Calculated properties

At the r2SCAN + spin-orbit coupling level, holes in the valence band of ordered In0.25Al0.75As (P-43m, No. 215) shows a 300 K Seebeck coefficient when doped to 1e+18 carriers per cubic centimeter of 512 μV K⁻¹, a 300 K Seebeck coefficient when doped to 1e+19 carriers per cubic centimeter of 317 μV K⁻¹, a 300 K Seebeck coefficient when doped to 1e+20 carriers per cubic centimeter of 146 μV K⁻¹ and a 300 K Seebeck coefficient when doped to 1e+21 carriers per cubic centimeter of 51 μV K⁻¹.

According to r2SCAN + spin-orbit coupling, holes in the valence band of Zr3PbO4F6 (Fm-3m, No. 225) has a 300 K Seebeck coefficient when doped to 1e+18 carriers per cubic centimeter of 478 μV K⁻¹, a 300 K Seebeck coefficient when doped to 1e+19 carriers per cubic centimeter of 283 μV K⁻¹, a 300 K Seebeck coefficient when doped to 1e+20 carriers per cubic centimeter of 108 μV K⁻¹ and a 300 K Seebeck coefficient when doped to 1e+21 carriers per cubic centimeter of 27 μV K⁻¹.

At the HSE06 + spin-orbit coupling level, holes in the valence band of Zr2BaF10 (C2/c, No. 15) (remark: The holes are so heavy that they may hop rather than move in bands, which the calculation assumes) shows a 300 K Seebeck coefficient when doped to 1e+18 carriers per cubic centimeter of 770 μV K⁻¹, a 300 K Seebeck coefficient when doped to 1e+19 carriers per cubic centimeter of 572 μV K⁻¹, a 300 K Seebeck coefficient when doped to 1e+20 carriers per cubic centimeter of 373 μV K⁻¹ and a 300 K Seebeck coefficient when doped to 1e+21 carriers per cubic centimeter of 170 μV K⁻¹.

At the HSE06 + spin-orbit coupling level, holes in the valence band of SrNaP (P-62m, No. 189) shows a 300 K Seebeck coefficient when doped to 1e+18 carriers per cubic centimeter of 440 μV K⁻¹, a 300 K Seebeck coefficient when doped to 1e+19 carriers per cubic centimeter of 247 μV K⁻¹, a 300 K Seebeck coefficient when doped to 1e+20 carriers per cubic centimeter of 89 μV K⁻¹ and a 300 K Seebeck coefficient when doped to 1e+21 carriers per cubic centimeter of 82 μV K⁻¹.

According to r2SCAN + spin-orbit coupling, holes in Mg2ZrO4 (C2/m) has a 300 K Seebeck coefficient when doped to 1e+18 carriers per cubic centimeter of 576 μV K⁻¹, a 300 K Seebeck coefficient when doped to 1e+19 carriers per cubic centimeter of 379 μV K⁻¹, a 300 K Seebeck coefficient when doped to 1e+20 carriers per cubic centimeter of 195 μV K⁻¹ and a 300 K Seebeck coefficient when doped to 1e+21 carriers per cubic centimeter of 91 μV K⁻¹.

At the r2SCAN + spin-orbit coupling level, conduction-band electrons in LaAs2P (Pm, No. 6) (remark: The undoped crystal's own electrons and holes change the coefficient by 10 μV/K or more up to 10¹⁹ per cm³ at 300 K, up to 10²⁰ at 600 K and up to 10²⁰ at 900 K, and the second set's often at heavier doping and lower temperature too. Those values hang on the overlap, and on giving electrons and holes the same relaxation time. r2SCAN can close a real gap. HSE06 gives these bands no gap) shows a 300 K Seebeck coefficient when doped to 1e+18 carriers per cubic centimeter of -23 μV K⁻¹, a 300 K Seebeck coefficient when doped to 1e+19 carriers per cubic centimeter of -84 μV K⁻¹ and a 300 K Seebeck coefficient when doped to 1e+20 carriers per cubic centimeter of -47 μV K⁻¹.

According to r2SCAN + spin-orbit coupling, conduction-band electrons in SnHgCuAgS4 (I-4, No. 82) (remark: The undoped crystal's own electrons and holes change the coefficient by 10 μV/K or more up to 10¹⁸ per cm³ at 300 K, up to 10¹⁹ at 600 K and up to 10¹⁹ at 900 K, and the second set's often at heavier doping and lower temperature too. Those values hang on the gap, and on giving electrons and holes the same relaxation time. r2SCAN usually makes a gap too narrow. HSE06 gives these bands a gap of 0.72 eV) has a 300 K Seebeck coefficient when doped to 1e+18 carriers per cubic centimeter of -85 μV K⁻¹ and a 300 K Seebeck coefficient when doped to 1e+19 carriers per cubic centimeter of -59 μV K⁻¹.

At the HSE06 + spin-orbit coupling level, conduction-band electrons in AlAuS2 (P63/mmc, No. 194) shows a 300 K Seebeck coefficient when doped to 1e+18 carriers per cubic centimeter of -435 μV K⁻¹, a 300 K Seebeck coefficient when doped to 1e+19 carriers per cubic centimeter of -242 μV K⁻¹ and a 300 K Seebeck coefficient when doped to 1e+20 carriers per cubic centimeter of -84 μV K⁻¹.

At the HSE06 + spin-orbit coupling level, electrons in MgHg2Te3 (Cc) shows a 300 K Seebeck coefficient when doped to 1e+18 carriers per cubic centimeter of -176 μV K⁻¹ and a 300 K Seebeck coefficient when doped to 1e+19 carriers per cubic centimeter of -56 μV K⁻¹.

At the r2SCAN + spin-orbit coupling level, conduction-band electrons in BaP3 (C2/m, No. 12) (remark: The undoped crystal's own electrons and holes change the coefficient by 10 μV/K or more up to 10¹⁹ per cm³ at 900 K, and the second set's often at heavier doping and lower temperature too. Those values hang on the gap, and on giving electrons and holes the same relaxation time. r2SCAN usually makes a gap too narrow. HSE06 gives these bands a gap of 1.16 eV) shows a 300 K Seebeck coefficient when doped to 1e+18 carriers per cubic centimeter of -454 μV K⁻¹, a 300 K Seebeck coefficient when doped to 1e+19 carriers per cubic centimeter of -259 μV K⁻¹ and a 300 K Seebeck coefficient when doped to 1e+20 carriers per cubic centimeter of -88 μV K⁻¹.

At the r2SCAN + spin-orbit coupling level, conduction-band electrons in In3Bi3S8 (R-3m, No. 166) (remark: The undoped crystal's own electrons and holes change the coefficient by 10 μV/K or more up to 10²⁰ per cm³ at 300 K, up to 10²¹ at 600 K and up to 10²¹ at 900 K, and the second set's often at heavier doping and lower temperature too. Those values hang on the overlap, and on giving electrons and holes the same relaxation time. r2SCAN can close a real gap. HSE06 gives these bands no gap) shows a 300 K Seebeck coefficient when doped to 1e+18 carriers per cubic centimeter of -3 μV K⁻¹, a 300 K Seebeck coefficient when doped to 1e+19 carriers per cubic centimeter of -3 μV K⁻¹, a 300 K Seebeck coefficient when doped to 1e+20 carriers per cubic centimeter of -3 μV K⁻¹ and a 300 K Seebeck coefficient when doped to 1e+21 carriers per cubic centimeter of 0 μV K⁻¹.

According to HSE06 + spin-orbit coupling, conduction-band electrons in CdCu2SiSeS3 (Cm, No. 8) has a 300 K Seebeck coefficient when doped to 1e+18 carriers per cubic centimeter of -294 μV K⁻¹, a 300 K Seebeck coefficient when doped to 1e+19 carriers per cubic centimeter of -122 μV K⁻¹ and a 300 K Seebeck coefficient when doped to 1e+20 carriers per cubic centimeter of -32 μV K⁻¹.

According to HSE06 + spin-orbit coupling, conduction-band electrons in Ag5PO4F2 (Amm2, No. 38) has a 300 K Seebeck coefficient when doped to 1e+18 carriers per cubic centimeter of -393 μV K⁻¹, a 300 K Seebeck coefficient when doped to 1e+19 carriers per cubic centimeter of -203 μV K⁻¹ and a 300 K Seebeck coefficient when doped to 1e+20 carriers per cubic centimeter of -63 μV K⁻¹.

According to r2SCAN + spin-orbit coupling, electrons in CdZn2O3 (Cc) (remark: The undoped crystal's own electrons and holes change the coefficient by 10 μV/K or more up to 10¹⁸ per cm³ at 900 K, and the second set's often at heavier doping and lower temperature too. Those values hang on the gap, and on giving electrons and holes the same relaxation time. r2SCAN usually makes a gap too narrow. HSE06 gives these bands a gap of 1.72 eV) has a 300 K Seebeck coefficient when doped to 1e+18 carriers per cubic centimeter of -232 μV K⁻¹, a 300 K Seebeck coefficient when doped to 1e+19 carriers per cubic centimeter of -85 μV K⁻¹ and a 300 K Seebeck coefficient when doped to 1e+20 carriers per cubic centimeter of -27 μV K⁻¹.

At the HSE06 + spin-orbit coupling level, holes in the valence band of ZnHg2S3 (Cmc21, No. 36) shows a 300 K Seebeck coefficient when doped to 1e+18 carriers per cubic centimeter of 528 μV K⁻¹, a 300 K Seebeck coefficient when doped to 1e+19 carriers per cubic centimeter of 333 μV K⁻¹, a 300 K Seebeck coefficient when doped to 1e+20 carriers per cubic centimeter of 157 μV K⁻¹ and a 300 K Seebeck coefficient when doped to 1e+21 carriers per cubic centimeter of 55 μV K⁻¹.

According to r2SCAN + spin-orbit coupling, holes in the valence band of Cd2HgTe2Se (Cmc21, No. 36) (remark: The undoped crystal's own electrons and holes change the coefficient by 10 μV/K or more up to 10¹⁸ per cm³ at 600 K and up to 10¹⁹ at 900 K, and the second set's often at heavier doping and lower temperature too. Those values, of which some even have their sign reversed, hang on the gap, and on giving electrons and holes the same relaxation time. r2SCAN usually makes a gap too narrow. HSE06 gives these bands a gap of 0.78 eV) has a 300 K Seebeck coefficient when doped to 1e+18 carriers per cubic centimeter of 464 μV K⁻¹, a 300 K Seebeck coefficient when doped to 1e+19 carriers per cubic centimeter of 276 μV K⁻¹, a 300 K Seebeck coefficient when doped to 1e+20 carriers per cubic centimeter of 119 μV K⁻¹ and a 300 K Seebeck coefficient when doped to 1e+21 carriers per cubic centimeter of 32 μV K⁻¹.